DFT results

When orthorhombic C$_{2}$Cl$_{4}$N$_{3}$P in Cmcm (external pressure of 4 GPa) is calculated with r2SCAN+D3(BJ)-ATM, the theoretical minimum vertical band gap is 3.708 eV.
When triclinic C$_{6}$H$_{6}$Ga$_{2}$F$_{2}$O$_{4}$ in P$\bar{1}$ is calculated with ωB97X, the theoretical band-gap energy is 9.5 eV.
We ran r2SCAN on hexagonal CsPo in P6$_{3}$/mmc and found that its mean atomic volume is 56 Å^3/atom.
When tetragonal Pt$_{5}$Rh in P4/mmm is calculated with PBEsol, the E$_{f}$ is 0.0 eV atom⁻¹.
We ran rev-vdW-DF2 on orthorhombic WTa$_{3}$ in Immm (applied [100]–[010] shear of +3.6%) and found that its N(E) within ~0.2 eV of E$_{F}$ is 0.946 states/eV per atom, its mean carrier speed at the Fermi energy is 4.924 10⁵ m/s, its E$_{strain}$ is 4.488 meV atom⁻¹ and its stress in shear is 2.297 GPa.
We ran PBEsol on Lu2CoCuO6 in R-3 and found that its E$_{f}$ is -2.2 eV atom⁻¹.
When NbPt4S4Se6 in P3m1 is calculated with GFN1-xTB (tight binding), the theoretical band-gap energy is 0.0 eV.
When rhombohedral Al$_{3}$CuCo$_{3}$ in R3m is calculated with PBEsol (remark: doubtful), the E$_{f}$ is -0.1 eV atom⁻¹.
When rhombohedral GaTlSeTe in R3m is calculated with vdW-DF2, the E$_{f}$ is -0.2 eV atom⁻¹.
When trigonal IrScBaO$_{6}$ in P312 is calculated with MACE-MPA-0 (machine-learned potential), the arithmetic mean of the Voigt and Reuss shear moduli is 24.77 GPa, the polycrystalline Young's modulus (Hill) is 66.69 GPa, the elastic modulus C$_{11}$ is 134.4 GPa, the elastic modulus C$_{12}$ is 81.71 GPa, the elastic modulus C$_{13}$ is 47.34 GPa and the elastic modulus C$_{33}$ is 76.76 GPa.
When tetragonal ordered TiCo$_{2}$Ga$_{0.5}$Al$_{0.5}$ in I$\bar{4}$m2 is calculated with PET-OMat-S (machine-learned potential), the mean atomic volume is 12 Å^3/atom.
When hexagonal AuMn$_{4}$C$_{2}$As in P$\bar{6}$m2 is calculated with r2SCAN+rVV10, the net magnetic moment μ is 1.2 μ_B/atom.
We ran EV93 on LaMnSb2 in P4/nmm and found that its N(E) within ~0.2 eV of E$_{F}$ is 0.811 states/eV per atom and its maximum local spin moment is 3.729 μ_B.
When trigonal Sn$_{2}$ZrHf$_{2}$Se$_{10}$ in P$\bar{3}$m1 is calculated with LDA (remark: doubtful: it includes the strain energy of another functional's geometry), the E$_{f}$ is -0.9 eV atom⁻¹.
We ran r2SCAN on monoclinic In$_{3}$BP$_{2}$Sb$_{2}$ in Cm and found that its mean atomic volume is 26 Å^3/atom.
When Co2Pb5 in R-3m is calculated with WC, the mean atomic volume is 24 Å^3/atom.
When Hf3C2Sb in P63/mmc is calculated with HSE12s, the theoretical band-gap energy is 0.0 eV.
When orthorhombic Ir$_{2}$TaYSb$_{2}$ in Pmn2$_{1}$ is calculated with PBEsol, the E$_{f}$ is -0.7 eV atom⁻¹.
We ran rVV10 on triclinic C$_{18}$H$_{10}$F$_{3}$NO$_{6}$S$_{4}$ in P$\bar{1}$ (external pressure of 3 GPa) and found that its theoretical band-gap energy is 0.9 eV.
We ran r2SCAN on rhombohedral VGaMg$_{2}$O$_{6}$ in R3 and found that its theoretical minimum vertical band gap is 2.244 eV.
We ran HSE06 on cubic calcium metasilicate perovskite in Pm$\bar{3}$m and found that its unit-cell edge length a is 3.570 Å, its volumetric mass density is 4.240 g/cm^3, its ⟨d$_{NN}$⟩ is 1.933 Å, its smallest first-neighbour distance of calcium is 2.524 Å and its maximum distance from Ca to its first-shell neighbors is 2.524 Å. Experimentally, CaSiO3 (Pm-3m) has a density of 4.25 g/cm³ (perovskite).
We ran PET-MAD-S 1.6 (machine-learned potential) on FrKNaAuTe2 in P3m1 and found that its bulk elastic modulus is 22 GPa.
We ran r2SCAN+D3(BJ) on TeO3 in P-421c (at 2 GPa) and found that its volumetric mass density is 6.228 g/cm^3, its ⟨d$_{NN}$⟩ is 1.866 Å and its average distance from the Te site to its 4 nearest neighbors is 1.886 Å. In experiments on TeO3 (R-3c) at ambient pressure, the density is 5.07 g/cm³.
When tetragonal SnNb$_{7}$ in I4/mmm is calculated with SCAN, the N(E) within ~0.2 eV of E$_{F}$ is 1.133 states/eV per atom.